PET-MAD-S 1.6+D3(BJ) (machine-learned potential) run on tetragonal HgZn4S5 in #119 finished: softest optical mode frequency at q = 0 (negative if unstable) = 21.25 cm⁻¹
evGW@r2SCAN run on In4Al3P6Sb in Cm, +4.5% shear strain between [001] and [010] finished: calculated band-gap energy = 1.89 eV
DFT (PBEsol) run on rhombohedral La2PbTiO6 in #148 finished: cell volume per atom = 14.7 Å3/atom
DFT (PBEsol) run on tetragonal TiV3 in #129 finished: compression modulus = 164 GPa